Calculated properties

ZrPtPd2 in Cmcm was studied in LDA, where its density of electronic states g(E) within roughly 0.2 eV on either side of the Fermi level equals 0.278 states/eV per atom.